Simulation summary

Compound & Symmetry & Functional & n_r2SCAN & Birefringence calculated with r²SCAN \\
\hline
Ba2CuScO4 & #123 & r2SCAN, on the structure from r2SCAN, of the electrons alone, at long wavelengths & 2.110 & 0.007 \\
stannite silver zinc tin sulfide & - & r2SCAN, on the structure from HSEsol, of the electrons alone, at long wavelengths & 2.606 & 0.068 \\